{"compound": "Pd8Te(301)", "space_group": "I4/mmm, tetragonal", "method": "r2SCAN", "remark": "on (301), next to Pd", "kinetic barrier to dissociative adsorption of CH4 gas with the r2SCAN meta-GGA [eV]": 0.67, "CH4 dissociation barrier relative to the adsorbed molecule at the r2SCAN level [eV]": 0.78, "transition-state energy E_TS for dissociative adsorption of CH4 (r²SCAN) [eV]": 0.67, "r²SCAN co-adsorption energy of adjacent CH4 fragments [eV]": 0.23}
{"compound": "Zn5HgNb2(112)", "space_group": "P4/mmm, tetragonal", "method": "r2SCAN", "remark": "on (112), next to Nb", "kinetic barrier to dissociative adsorption of CH4 gas with the r2SCAN meta-GGA [eV]": 0.16, "CH4 dissociation barrier relative to the adsorbed molecule at the r2SCAN level [eV]": 0.56, "transition-state energy E_TS for dissociative adsorption of CH4 (r²SCAN) [eV]": 0.16}
{"compound": "Pd4Te(102)", "space_group": "P-421c, tetragonal", "method": "r2SCAN", "remark": "on (102), next to Pd", "kinetic barrier to dissociative adsorption of CH4 gas with the r2SCAN meta-GGA [eV]": 0.65, "CH4 dissociation barrier relative to the adsorbed molecule at the r2SCAN level [eV]": 0.89, "transition-state energy E_TS for dissociative adsorption of CH4 (r²SCAN) [eV]": 0.65}
{"compound": "Ba2HfZrN4", "space_group": "Pmma", "system": "(001) surface", "method": "r2SCAN", "remark": "on (001), C next to Ba, H to Ba and N", "kinetic barrier to dissociative adsorption of CH4 gas with the r2SCAN meta-GGA [eV]": 0.38, "CH4 dissociation barrier relative to the adsorbed molecule at the r2SCAN level [eV]": 0.51, "transition-state energy E_TS for dissociative adsorption of CH4 (r²SCAN) [eV]": 0.38}
{"compound": "Ir2ThAs(131)", "space_group": "Cmcm, orthorhombic", "method": "r2SCAN", "remark": "on (131), C next to Th, H to Ir and Th", "kinetic barrier to dissociative adsorption of CH4 gas with the r2SCAN meta-GGA [eV]": 0.57, "CH4 dissociation barrier relative to the adsorbed molecule at the r2SCAN level [eV]": 0.85, "transition-state energy E_TS for dissociative adsorption of CH4 (r²SCAN) [eV]": 0.57, "r²SCAN co-adsorption energy of adjacent CH4 fragments [eV]": 0.04}
{"compound": "GaNbSb(001)", "space_group": "P4/nmm, tetragonal", "method": "r2SCAN", "remark": "on (001), C next to Sb, H to Nb and Sb", "kinetic barrier to dissociative adsorption of CH4 gas with the r2SCAN meta-GGA [eV]": 2.64, "transition-state energy E_TS for dissociative adsorption of CH4 (r²SCAN) [eV]": 2.64}
{"compound": "TiZn23Se24(11-20)", "space_group": "P3m1, trigonal", "method": "r2SCAN", "remark": "on the Zn11TiSe12 side of (11−20), next to Ti", "kinetic barrier to dissociative adsorption of CH4 gas with the r2SCAN meta-GGA [eV]": 0.86, "CH4 dissociation barrier relative to the adsorbed molecule at the r2SCAN level [eV]": 1.22, "transition-state energy E_TS for dissociative adsorption of CH4 (r²SCAN) [eV]": 0.86, "r²SCAN co-adsorption energy of adjacent CH4 fragments [eV]": 0.33}
{"compound": "Ti4ZrScZn12O7N11(010)", "space_group": "Pc, monoclinic", "method": "r2SCAN", "remark": "on (010), C next to Zr, H to O and Zr", "kinetic barrier to dissociative adsorption of CH4 gas with the r2SCAN meta-GGA [eV]": 0.22, "CH4 dissociation barrier relative to the adsorbed molecule at the r2SCAN level [eV]": 0.67, "transition-state energy E_TS for dissociative adsorption of CH4 (r²SCAN) [eV]": 0.22}
{"compound": "ThZnN2(112)", "space_group": "Pnma, orthorhombic", "method": "r2SCAN", "remark": "on (112), C next to Th, H to N and Th", "kinetic barrier to dissociative adsorption of CH4 gas with the r2SCAN meta-GGA [eV]": 0.62, "CH4 dissociation barrier relative to the adsorbed molecule at the r2SCAN level [eV]": 0.83, "transition-state energy E_TS for dissociative adsorption of CH4 (r²SCAN) [eV]": 0.62}
{"compound": "TaTi4ZrBa6N12(100)", "space_group": "P21/m, monoclinic", "method": "r2SCAN", "remark": "on (100), C next to Ba, H to Ba and N", "kinetic barrier to dissociative adsorption of CH4 gas with the r2SCAN meta-GGA [eV]": 0.52, "CH4 dissociation barrier relative to the adsorbed molecule at the r2SCAN level [eV]": 0.64, "transition-state energy E_TS for dissociative adsorption of CH4 (r²SCAN) [eV]": 0.52}
{"compound": "Cu3RhH(011)", "space_group": "Imma, orthorhombic", "method": "r2SCAN", "remark": "on (011), next to Rh", "kinetic barrier to dissociative adsorption of CH4 gas with the r2SCAN meta-GGA [eV]": 0.47, "CH4 dissociation barrier relative to the adsorbed molecule at the r2SCAN level [eV]": 0.61, "transition-state energy E_TS for dissociative adsorption of CH4 (r²SCAN) [eV]": 0.47}
{"compound": "Ga6InNi8Zr(100)", "space_group": "P4/mmm, tetragonal", "method": "r2SCAN", "remark": "on the ZrNi4Ga3 side of (100), C next to Zr, H to Ni and Zr", "kinetic barrier to dissociative adsorption of CH4 gas with the r2SCAN meta-GGA [eV]": 0.39, "CH4 dissociation barrier relative to the adsorbed molecule at the r2SCAN level [eV]": 0.72, "transition-state energy E_TS for dissociative adsorption of CH4 (r²SCAN) [eV]": 0.39, "r²SCAN co-adsorption energy of adjacent CH4 fragments [eV]": -0.42}
{"compound": "Fe3Ta4(0001)", "space_group": "P6/mmm, hexagonal", "method": "r2SCAN", "remark": "on the first side of (0001), next to Ta", "kinetic barrier to dissociative adsorption of CH4 gas with the r2SCAN meta-GGA [eV]": 0.25, "CH4 dissociation barrier relative to the adsorbed molecule at the r2SCAN level [eV]": 0.42, "transition-state energy E_TS for dissociative adsorption of CH4 (r²SCAN) [eV]": 0.25, "r²SCAN co-adsorption energy of adjacent CH4 fragments [eV]": -0.84}
{"compound": "Nb3TaO6(10-11)", "space_group": "R-3, rhombohedral", "method": "r2SCAN", "remark": "on (10−11), next to Ta", "kinetic barrier to dissociative adsorption of CH4 gas with the r2SCAN meta-GGA [eV]": 0.78, "CH4 dissociation barrier relative to the adsorbed molecule at the r2SCAN level [eV]": 1.01, "transition-state energy E_TS for dissociative adsorption of CH4 (r²SCAN) [eV]": 0.78, "r²SCAN co-adsorption energy of adjacent CH4 fragments [eV]": -0.35}
{"compound": "Ga2RhNiTh(112)", "space_group": "P4/nmm, tetragonal", "method": "r2SCAN", "remark": "on (112), C next to Th, H to Rh and Th", "kinetic barrier to dissociative adsorption of CH4 gas with the r2SCAN meta-GGA [eV]": 0.66, "CH4 dissociation barrier relative to the adsorbed molecule at the r2SCAN level [eV]": 0.94, "transition-state energy E_TS for dissociative adsorption of CH4 (r²SCAN) [eV]": 0.66, "r²SCAN co-adsorption energy of adjacent CH4 fragments [eV]": -0.10}
{"compound": "SrO", "space_group": "P63/mmc", "system": "(11-28) surface", "method": "r2SCAN", "remark": "on (11−28), C next to Sr, H to O and Sr", "kinetic barrier to dissociative adsorption of CH4 gas with the r2SCAN meta-GGA [eV]": 0.38, "CH4 dissociation barrier relative to the adsorbed molecule at the r2SCAN level [eV]": 0.58, "transition-state energy E_TS for dissociative adsorption of CH4 (r²SCAN) [eV]": 0.38}
{"compound": "In15RuSb16(114)", "space_group": "I-4m2, tetragonal", "method": "r2SCAN", "remark": "on the RuIn7Sb8 side of (114), next to Ru", "kinetic barrier to dissociative adsorption of CH4 gas with the r2SCAN meta-GGA [eV]": 0.59, "CH4 dissociation barrier relative to the adsorbed molecule at the r2SCAN level [eV]": 0.77, "transition-state energy E_TS for dissociative adsorption of CH4 (r²SCAN) [eV]": 0.59, "r²SCAN co-adsorption energy of adjacent CH4 fragments [eV]": 0.14}
{"compound": "Ba3HfTi2N6", "space_group": "C2/m", "system": "(001) surface", "method": "r2SCAN", "remark": "on (001), C next to Ba, H to Ba and N", "kinetic barrier to dissociative adsorption of CH4 gas with the r2SCAN meta-GGA [eV]": 0.38, "CH4 dissociation barrier relative to the adsorbed molecule at the r2SCAN level [eV]": 0.51, "transition-state energy E_TS for dissociative adsorption of CH4 (r²SCAN) [eV]": 0.38}
{"compound": "IrNiY2(111)", "space_group": "Fm-3m, cubic", "method": "r2SCAN", "remark": "on (111), C next to Ni and Y, H to Ni", "kinetic barrier to dissociative adsorption of CH4 gas with the r2SCAN meta-GGA [eV]": 0.50, "CH4 dissociation barrier relative to the adsorbed molecule at the r2SCAN level [eV]": 0.70, "transition-state energy E_TS for dissociative adsorption of CH4 (r²SCAN) [eV]": 0.50}
{"compound": "Ti2ZrCa3N6(001)", "space_group": "Pmmn, orthorhombic", "method": "r2SCAN", "remark": "on (001), C next to Ca, H to Ca and N", "kinetic barrier to dissociative adsorption of CH4 gas with the r2SCAN meta-GGA [eV]": 0.48, "CH4 dissociation barrier relative to the adsorbed molecule at the r2SCAN level [eV]": 0.72, "transition-state energy E_TS for dissociative adsorption of CH4 (r²SCAN) [eV]": 0.48}
{"compound": "Rh2ThAs(10-1)", "space_group": "P21/c, monoclinic", "method": "r2SCAN", "remark": "on (10−1), next to Rh", "kinetic barrier to dissociative adsorption of CH4 gas with the r2SCAN meta-GGA [eV]": 0.56, "CH4 dissociation barrier relative to the adsorbed molecule at the r2SCAN level [eV]": 0.80, "transition-state energy E_TS for dissociative adsorption of CH4 (r²SCAN) [eV]": 0.56}
{"compound": "CdCu4Zr(111)", "space_group": "F-43m, cubic", "method": "r2SCAN", "remark": "on the Cd side of (111), C next to Zr, H to Cu and Zr", "kinetic barrier to dissociative adsorption of CH4 gas with the r2SCAN meta-GGA [eV]": 1.29, "transition-state energy E_TS for dissociative adsorption of CH4 (r²SCAN) [eV]": 1.29}
{"compound": "Ga3Hf2Sc3(10-10)", "space_group": "P63/mcm, hexagonal", "method": "r2SCAN", "remark": "on the Sc side of (10−10), next to Sc", "kinetic barrier to dissociative adsorption of CH4 gas with the r2SCAN meta-GGA [eV]": 0.25, "CH4 dissociation barrier relative to the adsorbed molecule at the r2SCAN level [eV]": 0.50, "transition-state energy E_TS for dissociative adsorption of CH4 (r²SCAN) [eV]": 0.25}
{"compound": "Ga2RhNiPa(112)", "space_group": "P4/nmm, tetragonal", "method": "r2SCAN", "remark": "on (112), C next to Pa, H to Pa and Rh", "kinetic barrier to dissociative adsorption of CH4 gas with the r2SCAN meta-GGA [eV]": 0.52, "CH4 dissociation barrier relative to the adsorbed molecule at the r2SCAN level [eV]": 0.81, "transition-state energy E_TS for dissociative adsorption of CH4 (r²SCAN) [eV]": 0.52, "r²SCAN co-adsorption energy of adjacent CH4 fragments [eV]": -0.21}